TaO(AsO4) (Pca21, No. 29) by r2SCAN -> static dielectric constant ε0 16.4
defect chalcopyrite CdAl2S4 by HSE06 -> calculated minimum direct band gap 4.00 eV [experiment: band gap 4.2 eV (tetragonal, approximate)]
Al3InAs4-on-Ge7Sn stack (Ge7Sn strain −0.8%, cation-first sequence) by r2SCAN (remark: positive if it keeps its carrier in the second material) -> valence band discontinuity 1.26 eV
LiOCN (R3m) by r2SCAN -> crystallographic density Dx 1.89 g/cm3, signed distance to the hull of all other phases (positive above) 104 meV per atom, cohesive energy per atom 5.28 eV per atom